Calculated properties

At the binary-encounter-Bethe (BEB) theory on Hartree-Fock orbitals with an ωB97M-V threshold level, gaseous VCpF (name: (cyclopentadienyl)fluorovanadium) (remark: not checked against measurements) shows a total electron-impact ionization cross section Q_ion(8 eV) of 0.0289 Å², a total electron-impact ionization cross section Q_ion(10 eV) of 0.262 Å², a total electron-impact ionization cross section Q_ion(12 eV) of 0.989 Å², a total electron-impact ionization cross section Q_ion(15 eV) of 2.08 Å², a total electron-impact ionization cross section Q_ion(20 eV) of 4.85 Å² and a total electron-impact ionization cross section Q_ion(30 eV) of 9.25 Å².

At the binary-encounter-Bethe (BEB) theory on G0W0 levels//ωB97X-D3(BJ) level, gaseous LuCl (name: lutetium monochloride) (remark: not checked against measurements) shows a total electron-impact ionization cross section Q_ion(8 eV) of 0.358 Å², a total electron-impact ionization cross section Q_ion(10 eV) of 1.12 Å², a total electron-impact ionization cross section Q_ion(12 eV) of 1.83 Å², a total electron-impact ionization cross section Q_ion(15 eV) of 3.35 Å², a total electron-impact ionization cross section Q_ion(20 eV) of 5.29 Å² and a total electron-impact ionization cross section Q_ion(30 eV) of 7.46 Å².

According to binary-encounter-Bethe (BEB) theory on Hartree-Fock orbitals with an ωB97M-V threshold, gaseous W(C6H6)2 (name: bis(benzene)tungsten) (remark: not checked against measurements) has a total electron-impact ionization cross section Q_ion(8 eV) of 3.06 Å², a total electron-impact ionization cross section Q_ion(10 eV) of 5.36 Å², a total electron-impact ionization cross section Q_ion(12 eV) of 7.87 Å², a total electron-impact ionization cross section Q_ion(15 eV) of 11.7 Å², a total electron-impact ionization cross section Q_ion(20 eV) of 18.3 Å² and a total electron-impact ionization cross section Q_ion(30 eV) of 27.6 Å².

At the binary-encounter-Bethe (BEB) theory on G0W0 levels//ωB97X-D3(BJ) level, gaseous Zr(OEt) (name: ethoxozirconium) (remark: not checked against measurements) shows a total electron-impact ionization cross section Q_ion(8 eV) of 1.72 Å², a total electron-impact ionization cross section Q_ion(10 eV) of 3.29 Å², a total electron-impact ionization cross section Q_ion(12 eV) of 4.56 Å², a total electron-impact ionization cross section Q_ion(15 eV) of 6.37 Å², a total electron-impact ionization cross section Q_ion(20 eV) of 9.13 Å² and a total electron-impact ionization cross section Q_ion(30 eV) of 12.4 Å².